Computed values

amorphous InGaZnO4, O atom (bonded to 2 In, 1 Ga and 1 Zn; 2.47 Å from the defect) at interstitial H (charge -1; as H on metal; nearest metals Ga at 1.8 Å, In at 2.0 Å, Ga at 2.9 Å, In at 2.9 Å and In at 3.0 Å) / DFT (r2SCAN) (remark: such values missed their lab check; a learned potential made the glass; usually not the lowest form at this charge) / ¹⁷O quadrupolar coupling constant C_Q: -3.33 MHz / η_Q: 0.34